First-principles data

Pb4SSe3 (space group P21/m), (100) surface, 8.6 Å film | HSE06 hybrid DFT | ionization energy 4.93 eV
ordered Sn₀.₂Ge₀.₄Si₀.₄ (space group C2/m, #12), (110) facet, 8.0 Å film, hydrogen-capped | N12 | conduction band minimum below the vacuum level 2.97 eV
LaPdAgAl2 (space group Cmme) | BEEF-vdW | DOS near EF (about ±0.4 eV) 0.689 states/eV per atom
ordered MoGe₀.₅Si₁.₅ (space group P4mm, #99), (110) facet, 4.6 Å film | rev-vdW-DF2 (remark: doubtful: it includes the strain energy of another functional's geometry) | surface energy σ 2.26 J m⁻²
HfZr4C4N (space group I4/mmm), (001) surface, 11.6 Å film | r2SCAN meta-GGA | E_vac − EF 3.55 eV
Hf2ZrTiSe8 (space group C2/m) | rVV10 | frequency of the lowest Γ-point optical mode (negative values denote imaginary frequencies) -47.80 cm^-1
Ag₂Zn₂InGaS₆ (space group P1, #1) | PET-OMAD-S (machine-learned potential) | formation energy -0.57 eV atom⁻¹
triiron boride (space group Pnma, #62), (010) facet, 9.8 Å film | HSE12s | magnetic moment per atom 2.15 μ_B/atom
CaLa6Te8 (space group I4/mmm), neutral La vacancy, 30-atom cell, from the pure elements | TM (remark: doubtful: it includes the strain energy of another functional's geometry) | defect formation energy 2.59 eV
magnesium nickel silicide (MgNi₂Si₂) (space group I4/mmm, #139), (100) facet, 5.7 Å film | r2SCAN+rVV10 | DOS near EF (about ±0.2 eV) 0.464 states/eV per atom
Eu-Pd compound Eu₅Pd₂ (space group C2/c, #15), (001) facet, 7.6 Å film | DFT (PBEsol) | surface energy σ 0.83 J m⁻²
HfNb2N3 (space group P-6m2) | DFT (PBEsol) | DOS near EF (about ±0.4 eV) 0.284 states/eV per atom
La-Bi compound LaBi₃ (space group I4/mmm, #139) | HSE06 hybrid DFT (remark: doubtful: it includes the strain energy of another functional's geometry) | formation energy -0.60 eV atom⁻¹
CuHg₂BS₄ (space group I4̄, #82), aluminum on the mercury site (AlHg) (site 1 of 2), 1 in 8 | HSE06 hybrid DFT (remark: doubtful: it includes the strain energy of another functional's geometry) | substitutional energy -1.06 eV
Cu₂Al₂S₃Te (space group C2, #5) | HSE06 hybrid DFT | theoretical widest gap in the density of states around EF 2.405 eV | theoretical HOMO-LUMO gap 2.405 eV
zirconium vanadium manganese germanide (Zr₂VMnGe₂) (space group P4̄m2, #115) | PBEsol+DMFT | largest lasting magnetic moment of any d shell in the paramagnetic regime 1.410 Bohr magnetons | largest instantaneous d-shell magnetic moment 2.393 Bohr magnetons | m*/m_band 2.268
Al₇P₅As₂ (space group R3m, #160), neutral arsenic vacancy (VAs) (site 2 of 2), 56-atom cell | AM05 (remark: doubtful: the moment doesn't fit the electron count, so bands are partly filled on this k-mesh) | total magnetic moment per cell 0.778 Bohr magnetons | largest local spin magnetic moment μ_spin 0.044 Bohr magnetons
yttrium silver sulfide (YAgS₂) (space group C2, #5), (100) facet, 10.0 Å film | TASK | conduction band minimum below the vacuum level 3.44 eV
Ta-Ir-Al compound TaIrAl (space group P6̄2m, #189) | TPSS | DOS near EF (about ±0.4 eV) 0.428 states/eV per atom
Ba-Ag-Cu compound Ba₂AgCu (space group P2₁/m, #11) | r2SCAN meta-GGA | DOS near EF (about ±0.2 eV) 0.740 states/eV per atom
Mg-La-Al compound MgLa₂Al (space group Fm3̄m, #225), (110) facet, 8.1 Å film | r2SCAN meta-GGA | surface energy σ 0.89 J m⁻²
silver aluminum ditelluride (space group I4̄2d, #122), phosphorus on the aluminum site (PAl), 1 in 8 | DFT (PBEsol) | substitutional energy 2.45 eV
La-Ni-Zn compound LaNi₃Zn₂ (space group P6/mmm, #191), neutral lanthanum vacancy (VLa), 36-atom cell, from the pure elements | HSE06 hybrid DFT (remark: doubtful: it includes the strain energy of another functional's geometry) | defect formation energy 1.13 eV
strontium gold zinc silicide (SrAuZnSi₂) (space group I4̄m2, #119) | r2SCAN meta-GGA | a-axis lattice constant 4.314 Å | lattice parameter c 10.35 Å
SiSSe (space group P2₁/c, #14), nanosheet, 1 layer | HISS | ionization energy 7.29 eV
Mg4AgIn5 (space group P4/mmm), neutral Mg vacancy (site 1 of 2), 40-atom cell, from the pure elements | r2SCAN+D3(BJ)-ATM (remark: doubtful: it includes the strain energy of another functional's geometry) | defect formation energy 0.63 eV
RaCdSbF (space group P4/nmm, #129), neutral radium-on-cadmium antisite (RaCd), 32-atom cell, from the pure elements | DFT (PBEsol) (remark: doubtful) | defect formation energy 1.00 eV
La-Pd-Ga compound La₃Pd₄Ga₄ (space group Immm, #71) | HSE06 hybrid DFT | volume per atom 21.6 A^3/atom
ordered AlAs₀.₅Sb₀.₅ (space group I4̄2d, #122), gallium on the aluminum site (GaAl), 5% Ga | GAM | theoretical widest gap in the density of states around EF 1.139 eV | theoretical HOMO-LUMO gap 1.139 eV
Pd-Pt-Sn compound PdPt₅Sn₈ (space group P2/m, #10) | MACE-MPA-0 (machine-learned potential) | volume per atom 21.9 A^3/atom
BiNbO4 (space group Cmc21), (110) surface, 11.3 Å film | r2SCAN meta-GGA | theoretical bandgap 3.05 eV [measured: bulk BiNbO4 (phase not stated): band gap 2.6 eV]
Ti-V-Pd compound Ti₄VPd₃ (space group P4/mmm, #123) | r2SCAN meta-GGA | a-axis lattice constant 2.897 Å | lattice parameter c 14.62 Å | calculated density 7.603 g cm⁻³ | nearest-neighbor distance averaged over all atoms 2.730 Å | minimum atomic pair distance r_min 2.675 Å